Computed values

At the r2SCAN+U level, NaBaNpCl6 (P-31c) shows an on-site magnetic moment m_Np of 3.70 μB.
At the r2SCAN meta-GGA level, the 119Sn Mössbauer spectrum of ScZr2Sn (Cmcm) shows a chemical isomer shift of tin relative to SnO2 or CaSnO3 of 1.72 mm/s, a Sn Mössbauer ΔEQ of 0.37 mm/s, an electric field gradient Vzz at Sn of -4.47 ×10²¹ V/m² and a tin electric field gradient (EFG) asymmetry parameter of 0.17.
At the r2SCAN+rVV10 level, C13H11N3O (P-1) shows a 11 component of the elastic stiffness tensor in Voigt notation of 22.7 GPa, a 12 component of the elastic stiffness tensor in Voigt notation of 10.8 GPa, a 13 component of the elastic stiffness tensor in Voigt notation of 8.2 GPa, a 22 component of the elastic stiffness tensor in Voigt notation of 17.5 GPa, a 23 component of the elastic stiffness tensor in Voigt notation of 11.9 GPa and a 33 component of the elastic stiffness tensor in Voigt notation of 34.8 GPa.
According to r2SCAN+U, MgCoP2O7 (P-1) has a m* of holes at 19° from the a-axis of 16 m₀ and an effective mass of holes at an angle of 22° to [01−1] of 36 m₀.
According to HSE06 hybrid DFT, nickel thiophosphate (NiPS3) (R-3) has a calculated band gap of 2.9 eV. Experiment gives NiPS3 (phase not stated) an optical gap of 1.8 eV (20 K, charge-transfer gap, antiferromagnetic state, approximate, optical absorption).
At the HSE06 hybrid DFT level, YFe(AsO4)2 (I-4m2) shows a calculated lowest direct bandgap of 3.52 eV.
According to HSE06 hybrid DFT, Tl2HgPdCl6 (C2/m) has a calculated lowest direct bandgap of 2.84 eV, a calculated Eg^SOC of 2.64 eV and a calculated SOC-corrected minimum direct gap of 2.81 eV.
According to r2SCAN+rVV10 shifted to the HSE06 gap, C13H17Cl2NO (P21) has a static index of refraction (electronic only) of 1.71, an ε_inf of 2.91, a real refractive index (589 nm) of 1.73, an optical anisotropy Δn in the long-wavelength limit of 0.160, a birefringence value (Δn) at λ = 589 nm of 0.178 and an Abbe number (νd) of 34.
At the HSE06 hybrid DFT level, C6H12N2O2S (P-1) shows a calculated band gap of 4.9 eV.
At the r2SCAN meta-GGA level, CsCr5Se8 (C2/m) shows a μ_0M_s of 0.56 T.
According to r2SCAN+rVV10, C9H7BrCuN3O2 (P-1) has a shortest Cu–Br bond length of 2.34 Å.
At the HSE06 hybrid DFT level, Ca2LaAgSe4 (P2/m) shows a calculated lowest direct bandgap of 2.10 eV and a calculated Eg^SOC of 1.74 eV.
At the r2SCAN+rVV10 level, SrAu2SnSe4 (I222) shows a me* along a of 0.29 m₀, an electron effective mass along [010] of 0.46 m₀ and an electron mass parallel to the c-axis of 0.64 m₀.
According to r2SCAN+U, NiGeTaO6 (P4_2nm) has a bandgap pressure coefficient αP of 25.0 meV/GPa, a calculated bandgap volume deformation potential αV of -5.10 eV, a calculated derivative of the smallest direct gap with respect to ln V of -2.56 eV, a volume dependence of the magnetic moment, ∂ln m/∂ln V of 2.20 and a K of 204 GPa.
At the r2SCAN meta-GGA level, Ba3TeO6 (R-3) shows a Bader partial charge averaged over Ba sites of 1.59 e, a Bader partial charge averaged over Te sites of 3.39 e and a Bader partial charge averaged over O sites of -1.36 e.
According to r2SCAN meta-GGA, TiPt4Al3 (Pmma) has an electric field gradient Vzz at Ti of 1.40 ×10²¹ V/m², a titanium electric field gradient (EFG) asymmetry parameter of 0.35, an absolute value of the nuclear quadrupole coupling constant of titanium of 8.34 MHz and a max. NQR freq. (Ti) of 1.76 MHz.
At the r2SCAN meta-GGA level, Au5In2Ge (P1) shows a width of the photon-energy range with hyperbolic dispersion of 0.00 eV and a ⟨ε2^inter⟩ (800–2500 nm) of 78.
At the r2SCAN meta-GGA level, CaIr (P6_3/mmc) shows a width of the photon-energy range with hyperbolic dispersion of 0.93 eV and a ⟨ε2^inter⟩ (800–2500 nm) of 5.1.
At the GW (G0W0@r2SCAN) level, Mg2FeRuO6 (R3) shows a calculated band gap of 1.9 eV.
At the r2SCAN meta-GGA level, Bi2InRhO6 (P2_1/c) shows an effective mass of holes at an angle of 10° to [10−1] of 2.3 m₀, a m*h,b of 3.8 m₀ and an effective mass of holes at an angle of 25° to [101] of 4.0 m₀.
According to r2SCAN meta-GGA, MgTi2Pd8 (C2/m) has an electric field gradient Vzz at Mg of -0.74 ×10²¹ V/m², a magnesium electric field gradient (EFG) asymmetry parameter of 0.42, an absolute value of the nuclear quadrupole coupling constant of magnesium of 3.56 MHz, a max. NQR freq. (Mg) of 1.04 MHz, an electric field gradient Vzz at Ti of -0.86 ×10²¹ V/m² and a titanium electric field gradient (EFG) asymmetry parameter of 0.27.
At the r2SCAN+rVV10 level, the 119Sn Mössbauer spectrum of Sn2SeS (P21/m) shows an average Mössbauer isomer shift (IS) referenced to CaSnO3 or SnO2 of 3.28 mm/s.
According to r2SCAN+U, AcFeTeO6 (P-31c) has an electron DOS effective mass of 7.7 m₀, an effective DOS Nc (T = 300 K) of 5.3e+20 per cm³, an energy separation to the next conduction band of the same spin of 0.00 eV, a hole effective mass mp* of 6.8 m₀, a mh* (DOS) of 9.6 m₀ and a valence band effective density of states Nv at 300 K of 7.5e+20 per cm³.
According to r2SCAN meta-GGA, the 193Ir Mössbauer spectrum of IrGe13Si17P (Pm) has a δ(Ir) relative to metallic Ir of 1.17 mm/s.